Computed values

At the rev-vdW-DF2 level, the Al(CH₃)₃* → Al(CH₃)₂* + CH₃* step on acac-precovered Rh(111) (1.9 acac nm⁻²) (1.57 nm² cell, acac: acetylacetonate) shows a breaking Al-C bond distance at the TS of 2.77 Å, a ν_imag of the transition state (magnitude, slab frozen) of 88 1/cm, a transition-state net Bader charge of the adsorbate of 0.85 e and a ZPVE correction to the forward barrier height of -0.01 eV.
At the rev-vdW-DF2 level, the reaction Al(CH3)2(Cp)* → Al(CH3)(Cp)* + CH3* on Al/Cu-terminated η2-CuAl(001) (axes b < c < a) shows a breaking Al-C bond distance at the TS of 2.67 Å, a ν_imag of the transition state (magnitude, slab frozen) of 38 1/cm, a transition-state net Bader charge of the adsorbate of -0.38 e and a ZPVE correction to the forward barrier height of 0.00 eV.
According to rev-vdW-DF2, the reaction Al(CH3)(Cp)* → Al(Cp)* + CH3* on Al-terminated D023-ZrAl3(110) has a breaking Al-C bond distance at the TS of 2.44 Å, a ν_imag of the transition state (magnitude, slab frozen) of 64 1/cm, a transition-state net Bader charge of the adsorbate of -0.78 e and a ZPVE correction to the forward barrier height of -0.02 eV.
According to rev-vdW-DF2, the decomposition of AlH(CH₃)₂* to AlH(CH₃)* + CH₃* on CH₃-covered Al/Rh-terminated RhAl(110) at 7.9 CH₃/nm² (surface cell area 1.01 nm²) (remark: the surface itself rearranges; the layer rearranges into a higher form than its reference, and a lower one may exist) has a breaking Al-C bond distance at the TS of 2.58 Å, a ν_imag of the transition state (magnitude, slab frozen) of 140 1/cm, a transition-state net Bader charge of the adsorbate of 0.25 e and a ZPVE correction to the forward barrier height of 0.03 eV.